First-principles data

BiSn2Sb3Te8 (space group Cm)
functional: GLLB-SC
calculated lowest direct bandgap: 0.395 eV